Computed values

Crystal; Functional; Result
Cl_Se in free-standing monolayer 2H-WSe₂ under 4% biaxial tensile strain; HSE; "thermodynamically stable charge state with the Fermi level at mid-gap 1 e; q_max (stable charge states) 1 e; most negative stable charge state 0.00 e"
Te adatom on free-standing monolayer 2H-WS₂; r2SCAN+rVV10; thermodynamically stable charge state with the Fermi level at mid-gap 0.00 e
Sb adatom on free-standing monolayer 2H-MoS₂; HSE; "thermodynamically stable charge state with the Fermi level at mid-gap 0.00 e; q_max (stable charge states) 1 e; most negative stable charge state 0.00 e"